MACE-MPA-0 (machine-learned potential) run on M'-yttrium tantalate, (001) biaxial strain, ε = -0.75% finished: energy relative to the unstrained cell = 0.985 meV/atom, mean in-plane stress, positive in tension = -1.681 GPa
GGA-PBE run on HfZrC2 (space group R-3m), +4.5% shear strain between [1-100] and [0001] finished: density of states within about 0.2 eV of the Fermi level = 0.144 states/eV per atom, energy relative to the unstrained cell = 14.99 meV/atom, shear stress = 8.408 GPa
GGA-PBEsol run on tin monoxide (SnO), atomically thin sheet finished: ionization potential = 5.06 eV
HSE06@PBE run on InGa2AlAs4 (space group Pm, no. 6) finished: calculated band gap = 1.29 eV
PET-OMat-S (machine-learned potential) run on YAgO3 (space group P63cm), at 4 GPa finished: volume = 13.6 Å³ per atom
GGA-PBEsol run on GeSi2O6 (space group C222, no. 21), (010) biaxial strain, ε = -0.8% finished: lattice constant a = 5.131 Å, lattice constant b = 9.176 Å, lattice constant c = 5.649 Å, density = 2.807 g/cm³, mean distance to the nearest neighbour = 1.637 Å, shortest distance from Si to its first shell of neighbours = 1.618 Å
HSE03 run on AsSbSeTe2, sheet finished: electron affinity = 4.25 eV
GGA-PBE run on hexagonal close-packed lutetium finished: resistivity times mean free path, ρλ (in the basal plane) = 14.40 10⁻¹⁶ Ω m², resistivity times mean free path, ρλ (along c) = 6.097 10⁻¹⁶ Ω m²
GGA-PBEsol run on NaNbSe2 (space group P63/mmc), -1.2% biaxial strain in the (0001) plane finished: energy relative to the unstrained cell = 3.180 meV/atom, mean in-plane stress, positive in tension = -1.952 GPa
MACE-MPA-0 (machine-learned potential) run on Si5C3Ge2 (space group I-4m2, no. 119), pressure: 3 GPa (remark: doubtful: it relaxed to a cell whose proportions differ from the given one's by over 8%) finished: volume = 13.7 Å³ per atom
GFN1-xTB (tight binding) run on GaAl3As4 (space group Cm, no. 8), under +1.5% shear between [001] and [010] finished: energy relative to the unstrained cell = 0.439 meV/atom, shear stress = 0.421 GPa
PBE+D3(BJ) run on V2Pt3SSe9 (space group P3m1, no. 156), under +0.75% shear between [0001] and [1-100] finished: net magnetic moment = 0.17 μB per atom